Relaxed structures from a DFT study of these cases:
- an O vacancy with added H near the interface of HfO2 on Ge(001)
- an O vacancy near the interface of HfO2 on Ge(001)

They can include metastable forms and reference structures, such as a clean host or a free molecule. Learned potentials proposed many of the starting structures, and made any amorphous part.

A periodic cell (Ge88H5Hf37O85, charge +1), relaxed in r2SCAN:
215
Lattice="11.3521 0 0 0 11.3521 0 -0.0988 -0.4446 27.7928" pbc="T T T"
Ge 0.286 2.414 0.478
Ge 8.116 5.488 0.536
Ge 5.837 7.918 0.517
Ge 11.089 8.695 0.46
Ge 2.595 0.043 0.608
Ge 5.067 3.184 0.61
Ge 3.257 4.946 0.622
Ge 8.787 11.209 0.7
Ge 9.791 6.975 1.676
Ge 7.048 9.748 1.711
Ge 4.159 1.348 1.914
Ge 1.411 4.056 1.921
Ge 4.149 6.849 1.906
Ge 6.881 4.039 2.004
Ge 1.274 9.856 1.96
Ge 10.048 1.355 2.072
Ge 11.247 5.561 3.142
Ge 2.74 8.37 3.242
Ge 8.447 8.371 3.227
Ge 5.62 11.19 3.17
Ge 8.441 2.704 3.331
Ge 2.727 2.635 3.418
Ge 5.589 5.552 3.417
Ge 11.329 11.214 3.491
Ge 1.314 6.935 4.632
Ge 4.196 9.801 4.646
Ge 7.022 1.222 4.665
Ge 9.864 4.184 4.679
Ge 7.038 7.005 4.724
Ge 9.829 9.763 4.723
Ge 4.156 4.097 4.753
Ge 1.37 1.271 4.874
Ge 5.611 2.668 6.087
Ge 11.26 2.745 6.141
Ge 2.731 5.542 6.084
Ge 8.454 5.587 6.122
Ge 11.274 8.346 6.083
Ge 5.603 8.412 6.107
Ge 8.432 11.204 6.103
Ge 2.817 11.183 6.17
Ge 9.826 1.298 7.517
Ge 1.352 4.149 7.535
Ge 7.009 4.13 7.481
Ge 4.154 6.966 7.48
Ge 1.342 9.75 7.511
Ge 7.039 9.818 7.524
Ge 4.221 1.289 7.555
Ge 9.875 6.983 7.555
Ge 5.65 -0.126 8.93
Ge 2.788 2.739 8.94
Ge 8.419 2.748 8.91
Ge 5.576 5.552 8.89
Ge 11.298 5.559 8.935
Ge 2.742 8.334 8.929
Ge 11.273 11.205 8.886
Ge 8.461 8.429 8.953
Ge 4.22 9.759 10.247
Ge 1.342 1.273 10.264
Ge 7.017 1.339 10.331
Ge 9.865 4.156 10.305
Ge 7 6.987 10.284
Ge 4.177 4.192 10.391
Ge 1.335 6.94 10.394
Ge 9.889 9.838 10.403
Ge 2.834 -0.148 11.579
Ge 11.263 2.685 11.659
Ge 8.472 5.65 11.676
Ge 5.564 8.349 11.724
Ge 8.454 -0.02 11.751
Ge 5.612 2.75 11.758
Ge -0.041 8.374 11.821
Ge 2.704 5.537 11.87
Ge 6.962 9.909 13.026
Ge 4.085 1.34 13.063
Ge 7.192 4.113 13.072
Ge 1.488 9.817 13.074
Ge 9.854 1.367 13.221
Ge 1.242 4.052 13.196
Ge 4.126 7.002 13.265
Ge 9.876 6.978 13.263
Ge 0.397 0.259 14.23
Ge 2.12 2.064 14.342
Ge 5.89 5.711 14.3
Ge 5.433 -0.139 14.39
Ge 9.04 3.314 14.507
Ge 10.793 5.068 14.459
Ge 8.232 8.426 14.46
O 6.838 7.254 14.695
Ge 3.109 8.799 14.661
O 4.254 10.122 15.25
H 6.229 0.532 15.521
H 11.247 5.338 15.883
O 2.375 1.948 16.042
O 5.917 5.295 16.04
O 0.288 11 15.962
O 8.609 3.073 16.206
O 8.126 8.894 16.205
H 1.211 -0.202 16.279
O 2.548 8.483 16.28
O 3.084 5.611 16.384
O 8.558 5.994 16.691
Hf 6.722 7.206 16.831
O -0.009 7.914 17.067
O 5.131 8.246 17.11
Hf 7.534 4.248 17.433
O 8.125 0.595 17.546
O 4.459 0.678 17.518
O 5.74 3.14 17.48
Hf 1.938 6.883 17.471
Hf 4.21 9.951 17.628
O 2.189 10.737 17.629
Hf 4.213 4.667 17.693
Hf 2.535 1.391 17.967
O 0.405 5.635 17.994
Hf 0.429 9.664 18.022
Hf 8.249 9.928 18.107
Hf 6.329 1.282 18.151
O 2.576 3.464 18.168
Hf 9.923 6.764 18.214
O 6.239 10.403 18.299
O 10.128 10.911 18.306
O 5.937 5.779 18.362
O 7.766 7.816 18.517
O 0.576 1.61 18.632
Hf 9.772 1.578 18.631
O 7.971 2.74 18.927
O 10.358 3.559 18.935
O 3.197 5.995 18.895
O 1.861 8.373 18.948
O 8.316 5.309 18.969
O 10.059 8.671 19.092
Hf 0.928 4.03 19.182
O 4.073 9.905 19.623
O 5.851 1.026 20.042
O 2.912 1.133 20.018
O 4.369 3.807 20.044
Hf 6.865 6.573 19.96
O 0.628 10.381 20.019
O 10.23 6.179 20.127
O 8.037 10.315 20.132
Hf 9.102 4.187 20.483
O 6.055 8.278 20.541
O 10.074 1.338 20.634
Hf 5.912 10.329 20.734
O 1.208 2.888 20.848
O 1.346 5.343 20.805
Hf 2.494 9.155 20.777
Hf 9.907 9.937 20.774
Hf 3.423 5.479 20.878
Hf 0.965 0.9 20.971
Hf 4.467 2.108 21.083
O 7.907 5.59 21.364
O 3.333 7.418 21.415
O 5.413 5.876 21.465
O 10.502 4.365 21.919
O 0.763 8.338 21.944
O 9.421 8.371 21.892
O 8.101 3.133 21.985
Hf 10.897 6.641 21.959
O 4.209 9.638 22.051
O 1.97 10.821 22.108
O 10.781 10.955 22.336
O 5.365 0.409 22.396
Hf 5.157 7.834 22.433
O 8.113 0.344 22.57
O 3.15 1.795 22.582
Hf 1.009 3.945 22.574
O 3.042 4.457 22.611
Hf 9.458 1.707 22.733
O 5.33 3.191 22.723
Hf 6.78 4.573 22.734
O 6.728 9.322 22.74
O 0.312 1.928 23.095
Hf 3.593 -0.107 23.412
O 0.797 5.849 23.445
O 6.738 6.785 23.39
O 9.529 6.407 23.463
Hf 0.606 9.716 23.463
Hf 8.344 8.166 23.707
Hf 6.724 -0.173 23.941
Hf 3.742 3.27 24.095
O 2.473 9.67 24.228
O 4.561 7.495 24.328
O 9.487 3.363 24.416
O 10.337 8.918 24.444
O 1.648 3.635 24.605
O 9.626 0.911 24.685
O 7.255 4.668 24.654
O 4.923 10.467 24.756
O 8.017 9.879 24.925
O 2.889 1.371 24.968
O 6.977 1.547 25.018
O 4.69 4.764 25.018
O 0.4 -0.322 25.117
Hf 0.895 1.658 25.092
Hf 9.242 5.346 25.125
Hf 6.002 6.303 25.314
Hf 1.397 5.701 25.426
O 8.071 7.023 25.518
Hf 3.621 8.814 25.634
Hf 9.804 10.485 25.628
Hf 8.591 2.253 25.846
O 2.162 7.458 25.825
O 10.945 5.679 26.108
O 10.943 2.303 26.629
O 5.211 7.815 26.674
O 8.577 4.093 26.938
O 2.439 4.75 26.87
O 8.637 0.424 27.025
H 5.437 2.335 26.998
H 0.334 7.895 26.952
O 3.271 9.949 27.234
O 1.418 0.821 27.594
O 6.645 6.016 27.609
O 9.886 9.622 27.612

A periodic cell (Ge88H5Hf37O85, charge +1), relaxed in r2SCAN:
215
Lattice="11.3521 0 0 0 11.3521 0 -0.0988 -0.4446 27.7928" pbc="T T T"
Ge 0.307 2.437 0.468
Ge 8.14 5.497 0.516
Ge 5.863 7.925 0.502
Ge 11.097 8.721 0.456
Ge 2.614 0.068 0.589
Ge 5.091 3.204 0.618
Ge 3.276 4.956 0.624
Ge 8.795 11.232 0.69
Ge 9.806 6.992 1.667
Ge 7.063 9.764 1.705
Ge 4.175 1.366 1.912
Ge 1.429 4.074 1.925
Ge 4.167 6.872 1.896
Ge 6.907 4.064 2.005
Ge 1.285 9.89 1.952
Ge 10.067 1.373 2.062
Ge 11.265 5.584 3.142
Ge 2.759 8.4 3.232
Ge 8.465 8.39 3.224
Ge 5.637 11.208 3.169
Ge 8.466 2.727 3.33
Ge 2.746 2.654 3.422
Ge 5.608 5.579 3.415
Ge -0.007 11.241 3.495
Ge 1.334 6.964 4.628
Ge 4.213 9.825 4.649
Ge 7.042 1.245 4.662
Ge 9.884 4.208 4.684
Ge 7.055 7.03 4.729
Ge 9.844 9.786 4.726
Ge 4.177 4.122 4.755
Ge 1.388 1.298 4.884
Ge 5.636 2.695 6.091
Ge 2.751 5.572 6.086
Ge 8.474 5.613 6.127
Ge 5.62 8.439 6.116
Ge 11.295 8.372 6.086
Ge 8.445 11.228 6.11
Ge 11.28 2.777 6.153
Ge 2.839 11.208 6.179
Ge 9.844 1.324 7.523
Ge 1.373 4.186 7.548
Ge 7.032 4.155 7.492
Ge 4.17 6.995 7.491
Ge 1.362 9.775 7.519
Ge 7.051 9.846 7.542
Ge 4.249 1.316 7.564
Ge 9.896 7.011 7.561
Ge 11.29 -0.122 8.892
Ge 2.813 2.767 8.942
Ge 8.445 2.775 8.926
Ge 5.595 5.58 8.896
Ge 2.76 8.364 8.946
Ge 5.667 -0.096 8.961
Ge -0.032 5.599 8.954
Ge 8.486 8.46 8.962
Ge 1.361 1.304 10.263
Ge 9.895 4.185 10.323
Ge 7.019 7.02 10.288
Ge 4.22 9.795 10.279
Ge 7.053 1.365 10.358
Ge 4.195 4.22 10.397
Ge 1.346 6.989 10.428
Ge 9.91 9.871 10.421
Ge 2.818 -0.114 11.615
Ge 11.306 2.713 11.672
Ge 8.49 5.681 11.68
Ge 5.594 8.389 11.732
Ge 8.511 0.022 11.791
Ge 5.629 2.776 11.766
Ge 2.719 5.562 11.877
Ge -0.029 8.431 11.872
Ge 6.999 9.946 13.041
Ge 4.093 1.369 13.07
Ge 7.228 4.124 13.068
Ge 1.276 4.069 13.217
Ge 1.492 9.88 13.164
Ge 9.965 1.379 13.259
Ge 4.159 7.018 13.251
Ge 9.88 7.002 13.28
Ge 5.915 5.715 14.289
Ge 5.455 -0.106 14.394
Ge 0.467 0.304 14.442
Ge 2.242 2.169 14.474
Ge 9.071 3.318 14.508
Ge 10.807 5.085 14.454
Ge 8.227 8.438 14.486
Ge 3.155 8.818 14.644
O 6.801 7.297 14.693
O 4.292 10.137 15.251
H 6.236 0.577 15.532
H 11.249 5.36 15.878
O 5.929 5.298 16.026
O 2.861 2.378 16.079
O 11.261 11.019 16.068
O 8.596 3.102 16.206
O 8.085 8.905 16.227
O 2.562 8.5 16.25
O 3.066 5.638 16.423
H 0.011 0.484 16.688
O 8.511 6.037 16.671
Hf 6.652 7.218 16.825
O -0.03 8.012 17.043
O 5.081 8.266 17.145
Hf 7.484 4.275 17.398
Hf 1.887 6.945 17.432
O 8.1 0.6 17.517
O 4.398 0.692 17.523
O 5.694 3.15 17.485
Hf 4.136 9.983 17.624
O 2.164 10.754 17.581
Hf 4.066 4.563 17.723
O 0.319 1.476 17.776
Hf 2.407 1.425 17.854
O 0.308 5.709 17.866
Hf 0.412 9.746 18.015
Hf 6.279 1.286 18.117
Hf 8.179 9.933 18.121
Hf 9.871 6.822 18.185
O 2.348 3.47 18.281
O 6.197 10.426 18.295
O 5.815 5.772 18.376
Hf 9.755 1.595 18.537
O 7.72 7.819 18.515
O 10.025 10.883 18.512
O 7.969 2.775 18.9
O 8.293 5.328 18.935
O 2.936 5.876 18.942
O 1.857 8.414 18.914
O 10.44 3.509 19.011
O 10.061 8.644 19.141
Hf 0.871 4.36 19.298
O 4.045 9.956 19.633
O 2.768 1.183 19.904
Hf 6.812 6.56 19.93
O 5.792 1.049 20.014
O 4.31 3.812 19.998
O 0.67 10.469 20.033
O 10.293 6.089 20.071
O 7.97 10.307 20.145
Hf 9.075 4.169 20.438
O 6.016 8.269 20.522
O 10.163 1.282 20.595
Hf 9.906 10.066 20.722
Hf 5.893 10.334 20.715
O 1.14 2.938 20.796
Hf 2.485 9.174 20.766
Hf 3.423 5.491 20.909
Hf 4.379 2.101 21.017
O 1.304 5.484 20.982
Hf 1.02 0.938 21.155
O 7.875 5.577 21.329
O 3.361 7.434 21.359
O 5.389 5.855 21.477
O 10.457 4.331 21.913
Hf 10.901 6.662 21.927
O 9.469 8.427 21.871
O 8.079 3.113 21.956
O 0.813 8.314 21.96
O 4.202 9.633 22.06
O 1.988 10.773 22.15
O 5.343 0.422 22.381
Hf 5.161 7.847 22.425
O 10.808 10.948 22.367
O 8.137 0.346 22.532
O 3.037 1.746 22.488
Hf 0.961 3.957 22.589
O 3.007 4.442 22.595
Hf 9.467 1.722 22.711
O 5.277 3.168 22.657
Hf 6.762 4.546 22.701
O 6.726 9.335 22.703
O 0.328 1.919 23.099
Hf 3.603 -0.126 23.425
O 9.515 6.42 23.415
O 6.747 6.801 23.362
O 0.722 5.83 23.502
Hf 0.607 9.678 23.476
Hf 8.361 8.184 23.647
Hf 6.731 -0.162 23.903
Hf 3.741 3.273 24.068
O 4.557 7.48 24.316
O 2.474 9.67 24.268
O 9.499 3.368 24.39
O 10.343 8.904 24.466
O 1.646 3.626 24.607
O 7.266 4.666 24.612
O 9.624 0.92 24.663
O 4.95 10.453 24.745
O 2.933 1.381 24.931
O 8.025 9.89 24.882
O 6.98 1.563 24.973
O 4.707 4.745 24.965
O 0.401 -0.316 25.118
Hf 0.927 1.646 25.123
Hf 9.253 5.36 25.085
Hf 6.028 6.309 25.282
Hf 1.374 5.687 25.454
O 8.074 7.02 25.487
Hf 3.628 8.792 25.643
Hf 9.797 10.494 25.612
Hf 8.588 2.265 25.819
O 2.172 7.435 25.84
O 10.922 5.681 26.137
O 10.956 2.316 26.619
O 5.239 7.814 26.656
O 8.572 4.1 26.907
O 2.455 4.723 26.865
H 0.345 7.923 26.949
O 8.633 0.439 27.007
H 5.456 2.36 27.003
O 3.289 9.952 27.231
O 1.458 0.866 27.552
O 6.664 6.021 27.594
O 9.889 9.642 27.6

A periodic cell (Ge88H5Hf37O85, charge +1), relaxed in r2SCAN:
215
Lattice="11.3521 0 0 0 11.3521 0 -0.0988 -0.4446 27.7928" pbc="T T T"
Ge 0.24 2.437 0.495
Ge 5.768 7.947 0.541
Ge 11.038 8.729 0.457
Ge 2.573 0.079 0.602
Ge 5.027 3.214 0.626
Ge 3.213 4.986 0.632
Ge 8.051 5.525 0.575
Ge 8.731 11.24 0.723
Ge 9.751 6.999 1.688
Ge 7.009 9.756 1.73
Ge 4.134 1.364 1.926
Ge 1.38 4.067 1.934
Ge 1.249 9.873 1.95
Ge 6.84 4.05 2.035
Ge 4.116 6.854 1.951
Ge 10.02 1.356 2.096
Ge 11.212 5.568 3.151
Ge 8.411 8.376 3.248
Ge 5.586 11.194 3.184
Ge 8.412 2.709 3.35
Ge 2.701 8.38 3.257
Ge 2.697 2.641 3.431
Ge 5.555 5.552 3.458
Ge 11.304 11.208 3.508
Ge 1.283 6.93 4.645
Ge 6.997 1.212 4.678
Ge 9.842 4.18 4.696
Ge 4.172 9.796 4.661
Ge 9.804 9.751 4.745
Ge 4.129 4.081 4.782
Ge 7.02 6.996 4.752
Ge 1.353 1.264 4.892
Ge 5.593 2.647 6.111
Ge 2.697 5.525 6.1
Ge 8.436 5.571 6.147
Ge 11.245 8.322 6.106
Ge 5.577 8.399 6.126
Ge 8.398 11.185 6.121
Ge 11.236 2.733 6.159
Ge 2.801 11.168 6.191
Ge 9.805 1.268 7.525
Ge 7.003 4.097 7.504
Ge 4.136 6.933 7.488
Ge 1.328 9.72 7.52
Ge 4.215 1.259 7.584
Ge 1.328 4.132 7.564
Ge 9.863 6.949 7.589
Ge 7.016 9.789 7.556
Ge 8.417 2.71 8.938
Ge 5.56 5.514 8.897
Ge 2.718 8.284 8.935
Ge 11.251 11.167 8.884
Ge 2.771 2.704 8.95
Ge 11.276 5.522 8.99
Ge 8.451 8.396 8.978
Ge 5.631 11.188 8.979
Ge 1.316 1.233 10.258
Ge 7.001 6.928 10.29
Ge 4.181 9.695 10.265
Ge 7.037 1.289 10.367
Ge 4.165 4.149 10.396
Ge 9.869 4.083 10.366
Ge 1.324 6.912 10.44
Ge 9.899 9.795 10.423
Ge 2.744 11.118 11.572
Ge 11.285 2.601 11.73
Ge 8.453 5.577 11.702
Ge 5.555 8.284 11.711
Ge 8.522 -0.045 11.791
Ge 5.6 2.7 11.755
Ge 2.697 5.476 11.888
Ge -0.039 8.354 11.885
Ge 4.051 1.232 12.975
Ge 7.005 9.834 12.96
Ge 7.18 4.025 13.097
Ge 1.435 9.839 13.198
Ge 9.954 1.262 13.342
Ge 1.264 3.985 13.259
Ge 4.133 6.927 13.254
Ge 9.882 6.892 13.271
Ge 5.479 -0.206 14.286
Ge 5.864 5.613 14.317
Ge 2.186 1.983 14.382
Ge 8.207 8.318 14.409
Ge 9.033 3.214 14.526
Ge 10.776 4.982 14.499
Ge 3.134 8.743 14.6
Ge 0.368 0.128 14.668
O 6.822 7.151 14.671
O 4.371 10.008 15.178
H 6.229 0.573 15.384
H 3.938 1.665 15.942
H 11.231 5.239 15.926
O 3.106 2.174 15.952
O 5.938 5.229 16.059
O 8.075 8.783 16.132
O 8.6 2.997 16.222
O 2.606 8.423 16.229
O 11.26 10.775 16.207
O 3.173 5.427 16.3
O 8.607 5.939 16.706
Hf 6.749 7.119 16.822
O 0.236 7.684 16.898
O 5.106 8.061 17.163
O 2.378 10.755 17.318
O 5.87 3.041 17.417
Hf 2.071 6.713 17.393
O 4.527 0.731 17.488
Hf 7.644 4.226 17.511
Hf 4.305 9.876 17.469
Hf 4.312 4.511 17.642
O 8.457 0.475 17.651
Hf 0.712 9.537 17.716
O 6.301 10.428 17.675
O 0.508 5.535 18.03
Hf 8.279 9.811 17.992
Hf 6.459 1.187 18.067
Hf 2.63 1.264 18.075
O 2.598 3.34 18.122
Hf 10.073 6.83 18.106
O 10.093 8.986 18.303
O 6.091 5.636 18.383
O 7.791 7.78 18.514
O 0.569 1.55 18.604
Hf 9.787 1.59 18.765
O 3.376 5.898 18.802
O 2.068 8.251 18.794
O 10.356 3.576 18.885
O 7.963 2.68 18.964
O 8.501 5.295 19.052
Hf 0.955 3.875 19.168
O 4.174 9.889 19.51
O 1.142 10.366 19.636
O 10.147 -0.122 19.756
O 5.867 0.923 19.93
O 7.68 10.206 19.948
O 3.039 1.132 19.98
O 4.478 3.752 19.955
Hf 6.97 6.545 19.968
O 10.41 6.797 20.04
Hf 9.112 4.043 20.555
O 6.049 8.216 20.576
Hf 2.493 9.136 20.644
Hf 0.699 0.69 20.725
O 1.484 5.167 20.669
Hf 3.503 5.43 20.776
Hf 5.759 10.295 20.761
O 9.945 2.027 20.866
O 1.145 2.698 20.892
Hf 4.562 2.097 21.044
O 3.361 7.356 21.331
Hf 9.141 10.376 21.301
O 7.995 5.601 21.41
O 5.467 5.84 21.471
O 10.563 4.626 21.784
Hf 10.823 6.813 21.965
O 0.833 8.412 21.972
O 9.368 8.519 22.009
O 4.133 9.614 22.03
O 1.914 10.901 22.02
O 8.053 3.199 22.149
O 10.789 -0.15 22.288
O 5.384 0.396 22.35
Hf 5.111 7.788 22.392
O 8.17 0.322 22.469
Hf 1.056 3.991 22.496
O 3.082 4.447 22.541
O 3.249 1.829 22.563
O 5.381 3.223 22.689
O 6.752 9.384 22.714
Hf 6.77 4.658 22.779
Hf 9.5 1.924 22.893
Hf 3.546 -0.05 23.343
O 0.179 2.203 23.359
O 0.821 5.905 23.373
O 6.706 6.835 23.43
Hf 0.591 9.854 23.389
O 9.507 6.478 23.54
Hf 8.294 8.184 23.803
Hf 6.674 -0.162 23.967
Hf 3.787 3.289 24.049
O 4.534 7.567 24.325
O 2.399 9.82 24.254
O 10.327 9.053 24.433
O 9.373 3.406 24.491
O 1.761 3.735 24.595
O 9.362 0.917 24.702
O 7.21 4.734 24.728
O 4.912 10.509 24.698
O 2.947 1.422 24.949
O 6.815 1.605 24.994
O 4.666 4.832 24.989
O 7.961 9.913 24.972
O 0.309 -0.137 25.063
Hf 0.977 1.787 25.188
Hf 9.204 5.396 25.191
Hf 1.403 5.755 25.362
Hf 5.942 6.348 25.352
O 8.039 7.071 25.596
Hf 3.567 8.87 25.606
Hf 9.784 10.563 25.646
O 2.113 7.541 25.77
Hf 8.411 2.29 25.885
O 10.958 5.69 26.071
O 10.911 2.351 26.65
O 5.125 7.849 26.703
O 2.413 4.887 26.897
H 0.246 7.919 26.932
H 5.414 2.361 27.018
O 8.527 4.124 26.988
O 8.538 0.489 27.072
O 3.255 10.009 27.215
O 1.412 0.882 27.585
O 6.575 6.043 27.634
O 9.849 9.683 27.619

A periodic cell (Ge88H5Hf37O85, charge +1), relaxed in r2SCAN:
215
Lattice="11.3521 0 0 0 11.3521 0 -0.0988 -0.4446 27.7928" pbc="T T T"
Ge 0.239 2.444 0.493
Ge 5.766 7.947 0.547
Ge 11.026 8.732 0.457
Ge 2.572 0.08 0.601
Ge 5.019 3.216 0.629
Ge 3.21 4.99 0.633
Ge 8.051 5.525 0.582
Ge 8.717 11.252 0.724
Ge 9.739 7.008 1.693
Ge 6.997 9.765 1.729
Ge 4.122 1.371 1.931
Ge 1.368 4.079 1.928
Ge 4.105 6.861 1.949
Ge 1.238 9.878 1.944
Ge 6.829 4.055 2.037
Ge 10.009 1.369 2.09
Ge 11.198 5.576 3.15
Ge 8.395 8.387 3.247
Ge 5.572 11.2 3.186
Ge 8.399 2.715 3.348
Ge 2.686 8.385 3.254
Ge 2.677 2.652 3.428
Ge 5.54 5.559 3.455
Ge 11.287 11.215 3.496
Ge 1.265 6.939 4.643
Ge 6.98 1.222 4.677
Ge 9.823 4.189 4.691
Ge 6.999 7.008 4.746
Ge 4.152 9.804 4.658
Ge 9.786 9.766 4.738
Ge 4.106 4.096 4.777
Ge 1.328 1.273 4.881
Ge 5.563 2.656 6.099
Ge 2.677 5.538 6.102
Ge 8.411 5.581 6.136
Ge 11.224 8.337 6.094
Ge 5.554 8.406 6.122
Ge 8.38 11.195 6.12
Ge 11.212 2.739 6.152
Ge 2.773 11.178 6.177
Ge 9.782 1.281 7.527
Ge 6.966 4.112 7.484
Ge 4.11 6.952 7.495
Ge 1.302 9.734 7.511
Ge 6.989 9.802 7.548
Ge 4.18 1.27 7.568
Ge 1.304 4.136 7.554
Ge 9.836 6.966 7.568
Ge 2.743 2.71 8.948
Ge 8.367 2.722 8.914
Ge 5.53 5.522 8.894
Ge 2.691 8.315 8.937
Ge 11.234 11.178 8.884
Ge 11.248 5.538 8.958
Ge 8.421 8.403 8.964
Ge 5.588 11.198 8.958
Ge 1.295 1.24 10.27
Ge 6.973 1.307 10.339
Ge 9.812 4.119 10.312
Ge 6.962 6.948 10.283
Ge 4.145 9.733 10.281
Ge 4.136 4.154 10.395
Ge 1.299 6.917 10.411
Ge 9.867 9.803 10.405
Ge 2.748 -0.182 11.632
Ge 8.439 -0.053 11.733
Ge 11.214 2.641 11.655
Ge 8.416 5.597 11.685
Ge 5.516 8.299 11.71
Ge 5.557 2.702 11.768
Ge 2.659 5.487 11.87
Ge 11.275 8.339 11.852
Ge 6.949 9.852 12.965
Ge 4.036 1.292 13.095
Ge 7.146 4.045 13.079
Ge 9.842 1.302 13.224
Ge 1.197 3.995 13.187
Ge 1.428 9.773 13.17
Ge 4.107 6.925 13.254
Ge 9.845 6.906 13.258
Ge 5.462 -0.185 14.337
Ge 5.85 5.627 14.325
Ge 0.346 0.214 14.356
Ge 2.07 2.029 14.377
Ge 8.184 8.345 14.395
Ge 9.002 3.239 14.499
Ge 10.751 4.995 14.467
Ge 3.129 8.729 14.636
O 6.817 7.161 14.673
O 4.361 9.995 15.201
H 6.276 0.528 15.427
H 11.225 5.232 15.891
O 2.237 2.022 16.084
O 5.961 5.24 16.065
O 8.082 8.797 16.128
O -0.016 11.079 16.13
O 8.59 2.993 16.194
O 3.209 5.366 16.307
O 2.633 8.379 16.272
H 0.274 0.501 16.649
O 8.636 5.935 16.705
Hf 6.791 7.116 16.823
O 0.28 7.639 16.895
O 5.151 8.058 17.18
O 4.543 0.717 17.446
O 5.901 3.042 17.416
Hf 2.106 6.633 17.392
O 2.379 10.682 17.378
Hf 7.683 4.218 17.518
Hf 4.343 9.866 17.488
O 8.477 0.47 17.664
Hf 4.378 4.507 17.675
O 6.324 10.419 17.708
Hf 0.822 9.419 17.822
Hf 2.672 1.279 17.916
O 0.53 5.49 18.027
Hf 8.304 9.807 18.016
Hf 6.466 1.182 18.055
Hf 10.098 6.815 18.105
O 2.705 3.355 18.196
O 10.141 9.006 18.223
O 6.154 5.627 18.391
O 7.848 7.774 18.52
O 0.569 1.48 18.564
Hf 9.79 1.575 18.817
O 3.456 5.925 18.805
O 2.054 8.156 18.849
O 10.381 3.542 18.895
O 7.97 2.682 18.968
O 8.566 5.297 19.057
Hf 0.992 3.83 19.155
O 4.183 9.849 19.527
O 1.146 10.26 19.688
O 10.183 -0.152 19.765
O 5.862 0.901 19.913
O 2.991 1.128 19.956
O 4.551 3.748 19.975
Hf 7.016 6.542 19.979
O 10.46 6.851 20.032
O 7.714 10.198 19.97
Hf 9.13 4.028 20.565
O 1.532 5.126 20.637
O 6.081 8.204 20.58
Hf 0.797 0.656 20.687
Hf 2.53 9.092 20.71
Hf 3.544 5.409 20.773
Hf 5.78 10.278 20.763
O 9.913 2.012 20.876
O 1.114 2.676 20.889
Hf 4.524 2.058 21.009
Hf 9.183 10.379 21.32
O 8.02 5.586 21.421
O 3.385 7.323 21.373
O 5.502 5.834 21.476
O 10.591 4.638 21.762
Hf 10.836 6.816 21.972
O 0.86 8.395 22.018
O 9.391 8.517 22.023
O 4.166 9.589 22.05
O 1.961 10.864 22.022
O 8.076 3.196 22.172
O 10.84 -0.14 22.287
O 5.394 0.384 22.343
Hf 5.151 7.77 22.408
O 8.195 0.311 22.485
Hf 1.079 3.982 22.487
O 3.101 4.43 22.532
O 3.241 1.813 22.563
O 5.389 3.198 22.683
O 6.772 9.369 22.729
Hf 6.777 4.633 22.788
Hf 9.524 1.918 22.907
Hf 3.567 -0.054 23.359
O 0.19 2.218 23.38
O 0.84 5.891 23.361
O 6.734 6.82 23.444
Hf 0.605 9.861 23.408
O 9.529 6.477 23.552
Hf 8.313 8.182 23.819
Hf 6.692 -0.166 23.968
Hf 3.813 3.276 24.042
O 4.558 7.563 24.334
O 2.413 9.832 24.276
O 10.338 9.062 24.447
O 9.387 3.404 24.501
O 1.788 3.733 24.592
O 9.354 0.918 24.711
O 7.226 4.717 24.741
O 4.933 10.503 24.706
O 2.974 1.418 24.957
O 6.807 1.606 24.991
O 4.686 4.827 24.975
O 7.97 9.911 24.986
O 0.315 -0.125 25.072
Hf 1.001 1.797 25.199
Hf 9.221 5.39 25.199
Hf 1.423 5.751 25.354
Hf 5.96 6.339 25.361
O 8.057 7.064 25.61
Hf 3.584 8.866 25.612
Hf 9.79 10.573 25.658
O 2.128 7.539 25.763
Hf 8.398 2.299 25.882
O 10.98 5.682 26.069
O 10.924 2.361 26.647
O 5.135 7.847 26.707
O 2.431 4.885 26.889
H 0.221 7.915 26.928
H 5.404 2.365 27.021
O 8.537 4.124 27
O 8.531 0.502 27.074
O 3.263 10.004 27.223
O 1.416 0.889 27.585
O 6.573 6.041 27.64
O 9.841 9.694 27.627
